Calculated properties

[r2SCAN] half-Heusler ZrIrAs (F-43m): D_calc = 10.37 g/cc, ΔE vs. competing phases = -44 meV/atom, cohesive energy of the solid = 6.29 eV per atom